DFT results

Within RPBE, an isolated Ag adatom at a close-packed step edge of W(110) (remark: the same calculation in r2SCAN+rVV10 missed its lab check on metal adatoms) is found to have a step-foot adsorption energy, E_ads = E(slab+atom) − E(slab) − E(atom) of -2.548 eV.